First-principles data

PbAs2O6 [P-31m], Sn substituting for As, 1 in 6
functional: PBE
remark: doubtful: it includes the strain energy of another functional's geometry
substitution energy: 0.1 eV

MgCdSSe [P3m1], (11-20) surface, 4.2 Å film
functional: PBEsol
calculated energy gap: 2.8 eV

SnCu2Ag [P-6m2]
functional: rev-vdW-DF2
calculated energy gap: 0.0 eV

MnMgGe (001) surface [P4/nmm], 19.3 Å thin film
functional: PBE
work function φ: 3.0 eV

NiCs2F6 (110) surface [Fm-3m], 12.5 Å thin film
functional: PET-OMAD-S (machine-learned potential)
γ_surf: 0.1 J/m2

PrMg2 [Fd-3m], neutral antisite Mg on the Pr sublattice (Mg_Pr), supercell of 24 atoms
functional: PBE
remark: doubtful
mean density of states in a window of roughly ±0.4 eV centred on EF: 2.217 states/eV per atom
near-EF spin polarization: 63.59 %
net μ_spin per cell: 18.91 Bohr magnetons

Zn3Cd3S4Se2 [P3m1]
functional: PBE
a-axis length: 4.077 Å
length of lattice vector c: 20.21 Å

GaBAs2 [P-4m2]
functional: PBE0@PBE
calculated energy gap: 1.7 eV

CdMg2O3 [I4/mmm], neutral O vacancy (V_O) (next to 4 Cd and 2 Mg), supercell of 30 atoms
functional: PBEsol
average outward movement of the atoms coordinating the defect site: -0.094 Å
maximum displacement of a host atom from its unrelaxed position: 0.211 Å

gamma-Si3N4, Bi-for-Si substitution (Bi_Si) (6-fold site), 1 out of 12
functional: r2SCAN+D4
remark: doubtful: it includes the strain energy of another functional's geometry
substitution energy: 10.4 eV

AlScN2 [Cm], Ti-for-Sc substitution (Ti_Sc) (site 3 of 3), 1 out of 6
functional: TPSS
net μ_spin per cell: 1 Bohr magnetons
maximum local spin moment: 0.521 Bohr magnetons

Hf4PbSnBa2O12 [Pmm2]
functional: AM05
remark: doubtful
direction-averaged hole mass mh (harmonic mean): 2.071 m₀